[r2SCAN] Ba3Sb2P4O16 (C2/c): band gap Eg neglecting spin-orbit coupling (r2SCAN) = 4.58 eV
[r2SCAN+rVV10] SnTlRbCl4 (I4mm): shortest Sn–Cl bond length = 2.66 Å, shortest Tl–Cl bond length = 2.87 Å, shortest Rb–Cl bond length = 3.17 Å
[r2SCAN] Ni7Cr (Fm-3m): CIE 1976 lightness = 84, a* (CIELAB colour) = -1, yellowness (b*) = 6, chroma C* = 6
[r2SCAN] Ca2SnO4 (Pccn): electron effective mass me* along the a direction = 0.38 m_e, electron m* (∥ b) = 0.40 m_e, electron m* (∥ c) = 0.56 m_e
[r2SCAN+rVV10 shifted to the HSE06 gap] C12H12Br2CdN2 (C2/c): n(589 nm) at 24° from c = 1.68, nb(589 nm) = 1.93, n (λ = 589 nm, E at 43° to a) = 2.08
[r2SCAN] LiTmSiO4 (Pnma): formation energy = -3.30 eV per atom
[r2SCAN] AlZn2Ca (Cmcm): main component Vzz of the EFG tensor at Ca = 0.87 ×10²¹ V/m², EFG asymmetry parameter η at the Ca site = 0.59, absolute value of the nuclear quadrupole coupling constant of calcium = 0.856 MHz, frequency of the uppermost Ca NQR line = 0.177 MHz, main component Vzz of the EFG tensor at Zn = -2.11 ×10²¹ V/m², EFG asymmetry parameter η at the Zn site = 0.11
[r2SCAN] HfCu2SeS2 (C2/m): Bader volume averaged over Cu sites = 13.6 Å^3, Bader volume averaged over Hf sites = 12.6 Å^3, Bader volume averaged over Se sites = 29.2 Å^3, Bader volume averaged over S sites = 23.7 Å^3
[HSE06] Ce3Na5Te8 (R-3m): calculated energy band gap = 0.00 eV
[r2SCAN] SnLaCa (I4/mmm): solar energy absorption of an opaque layer = 53 %, light transmittance τv of a 10 nm layer = 30 %, width of the hyperbolic frequency range = 0.00 eV, avg. Im ε_inter for λ from 800 to 2500 nm = 17
[r2SCAN+rVV10] Hg2CdS3 (Cmc21): electron DOS effective mass = 0.062 m_e, NC (300 K) = 3.8e+17 cm^-3, E_CB2 − E_CB1 = 1.60 eV, hole effective mass mp* = 0.98 m_e, effective hole mass for density of states calculations = 1.5 m_e, effective valence band density of states (300 K) = 4.5e+19 cm^-3
[r2SCAN] ScMgNaF6 (P-31c): average net Bader charge per Na atom = 0.92 e, average net Bader charge per Mg atom = 1.79 e, average net Bader charge per Sc atom = 2.24 e, average net Bader charge per F atom = -0.82 e
[r2SCAN] PdRuPuU (F-43m): volume-specific absorption cross-section σ_abs/V of a small sphere in H₂O (400–700 nm) = 8.1 μm²/μm³, volume-specific absorption cross-section σ_abs/V of a small sphere in H₂O (700–1350 nm) = 2.2 μm²/μm³
[r2SCAN+rVV10] AuCeSb (P63/mmc): volume-specific absorption cross-section σ_abs/V of a small sphere in H₂O (400–700 nm) = 12 μm²/μm³, volume-specific absorption cross-section σ_abs/V of a small sphere in H₂O (700–1350 nm) = 3.0 μm²/μm³
[r2SCAN] Au13Pt2 (P-1): ρλ figure of merit along the worst transport axis = 15.3 ×10⁻¹⁶ Ω m²
[r2SCAN] ordered Na1.5Li0.5TcO3 (C2/m): technetium 4d occupation number per atom = 4.8, Tc 4d-band center vs. VBM (occupied states) = -3.28 eV, oxygen 2p occupation number per atom = 5.1, O 2p-band center vs. VBM (occupied states) = -3.62 eV